Relaxed structures from a DFT study of N on O's site next to Ta on Hf's site in HfZrO4 (Pc); polar orthorhombic phase, Hf and Zr in alternate (001) planes, on the O site with 2 Hf at 2.04 to 2.13 Å and 1 Zr at 2.17 Å

They can include metastable forms, forms that only their symmetry keeps from distorting, and reference structures, such as a clean host or a free molecule. Many lattices were held, and may come from another functional. Learned potentials proposed many of the starting structures, and made any amorphous part.

A supercell with the defect (23 Hf, 1 N, 95 O, 1 Ta and 24 Zr atoms, charge +2), relaxed in r2SCAN:
144
Lattice="-5.2731 -10.1022 5.0861 -5.25 5.0511 -10.1482 5.2808 -5.0511 -10.1641" pbc="T T T"
Zr -0.138 -1.191 -17.81
O -1.361 -4.925 -16.518
O -1.395 0.232 -16.44
O -2.505 -2.651 -16.051
N -1.004 -2.299 -15.946
Hf -2.429 -6.214 -15.225
Hf 0.215 -3.963 -15.226
Ta -2.394 -0.908 -15.133
O -3.84 -5.236 -13.961
O -1.208 -4.846 -13.96
O -1.152 0.218 -13.978
O -3.753 -0.12 -13.918
O -4.487 -2.826 -13.55
O -4.547 -7.936 -13.412
O -1.92 -7.222 -13.433
O 0.7 -2.886 -13.44
O -1.968 -2.057 -13.422
Zr -2.756 -8.921 -12.687
Zr -5.39 -6.261 -12.656
Zr -0.138 -6.251 -12.683
Zr 2.494 -3.866 -12.699
Zr -2.763 -3.833 -12.703
Zr -0.117 -1.201 -12.674
Zr -2.755 1.274 -12.601
O -4.066 -10.297 -11.396
O -1.41 -9.914 -11.386
O -4.017 -5.218 -11.414
O 1.236 -5.24 -11.408
O -1.396 -4.855 -11.413
O 3.877 -4.837 -11.409
O -4.042 -0.156 -11.392
O -1.393 0.189 -11.41
O -3.332 -7.887 -10.881
O -5.973 -7.237 -10.855
O -0.703 -7.247 -10.868
O 1.907 -2.859 -10.886
O -3.375 -2.819 -10.923
O -5.99 -2.222 -10.898
O -0.725 -2.21 -10.893
O -3.358 2.231 -10.851
Hf -2.427 -6.205 -10.153
Hf 2.822 -6.218 -10.179
Hf 0.177 -3.886 -10.16
Hf -2.452 -1.165 -10.158
Hf -5.093 1.19 -10.154
Hf -2.45 -11.279 -10.139
Hf -5.015 -8.88 -10.145
Hf 0.192 -8.928 -10.141
Hf -5.076 -3.889 -10.148
O -3.811 -10.278 -8.874
O -1.169 -9.916 -8.86
O -3.811 -5.241 -8.889
O 1.443 -5.241 -8.871
O -6.454 -4.861 -8.881
O -1.187 -4.867 -8.889
O 4.076 -4.856 -8.88
O -3.823 -0.179 -8.883
O -6.444 0.166 -8.9
O -1.196 0.2 -8.894
O 3.396 -7.246 -8.453
O -1.884 -7.23 -8.351
O -4.537 -2.897 -8.356
O -7.173 -2.181 -8.362
O -1.923 -2.175 -8.366
O -4.556 2.181 -8.361
O -1.92 -12.267 -8.333
O -4.534 -7.916 -8.338
O 0.784 -7.931 -8.324
O -7.181 -7.203 -8.343
O 0.705 -2.884 -8.348
Zr 2.586 -8.965 -7.729
Zr -0.125 -11.279 -7.588
Zr -2.765 -8.913 -7.601
Zr -0.125 -6.255 -7.628
Zr -5.394 -6.214 -7.605
Zr -8.041 -3.858 -7.608
Zr -2.755 -3.874 -7.607
Zr 2.475 -3.841 -7.635
Zr -5.387 -1.219 -7.606
Zr -0.156 -1.173 -7.624
Zr -2.781 1.191 -7.618
O -4.046 -10.285 -6.317
O 1.248 -10.062 -6.325
O -1.437 -9.936 -6.306
O -9.291 -5.211 -6.313
O -4.007 -5.249 -6.325
O -1.351 -4.88 -6.327
O -6.653 -4.845 -6.318
O -4.008 -0.214 -6.33
O -1.41 0.192 -6.33
O 1.31 -5.327 -6.245
O -0.709 -12.266 -5.771
O -3.319 -7.904 -5.78
O -5.994 -7.254 -5.81
O -0.606 -7.284 -5.818
O -3.34 -2.865 -5.8
O 1.914 -2.871 -5.8
O -8.653 -2.779 -5.828
O -5.976 -2.209 -5.774
O -0.721 -2.201 -5.807
O -3.476 2.248 -5.809
Hf 0.183 -13.964 -5.076
Hf -2.487 -11.299 -5.071
Hf -5.082 -8.917 -5.069
Hf -7.699 -6.193 -5.056
Hf -2.416 -6.227 -5.065
Hf -5.061 -3.883 -5.066
Hf 0.179 -3.847 -5.06
Hf -2.445 -1.186 -5.078
Hf 0.048 -9.007 -4.999
O -3.844 -10.296 -3.798
O -1.232 -9.95 -3.778
O -9.085 -5.22 -3.803
O -3.789 -5.247 -3.805
O -6.444 -4.866 -3.791
O -1.147 -4.895 -3.798
O -3.84 -0.207 -3.8
O -1.213 0.192 -3.809
O -1.934 -12.285 -3.268
O -4.564 -7.924 -3.27
O -1.888 -7.27 -3.299
O -7.201 -7.217 -3.265
O -4.562 -2.887 -3.258
O 0.703 -2.856 -3.273
O -1.923 -2.181 -3.284
Zr -2.81 -8.922 -2.519
Zr -0.137 -6.251 -2.509
Zr -5.417 -6.241 -2.514
Zr -2.776 -3.861 -2.523
Zr -0.151 -1.163 -2.536
O -1.421 -4.881 -1.253
O -4.054 -10.298 -1.241
O -1.417 -9.917 -1.247
O -4.06 -5.234 -1.24
O -0.733 -2.191 -0.76
O -3.391 -7.901 -0.734
O -6.041 -7.271 -0.72
O -3.359 -2.857 -0.712
Hf -2.467 -11.266 0.005
Hf -5.108 -8.931 0.012
Hf -2.466 -6.249 -0.015
O -3.839 -10.276 1.272
O -3.828 -5.272 1.269
O -4.581 -7.918 1.806
